Calculated properties

PBEsol gives an Y$_{3}$PtAl$_{3}$Si$_{2}$(10$\bar{1}$0) slab (P$\bar{6}$2m) (17.8 Å thick layer) a work function of 2.97 eV.
HSE06 gives a Nb$_{2}$PdSi$_{2}$(101) slab (P4/mbm) (12.7 Å thick layer) a work function of 3.88 eV.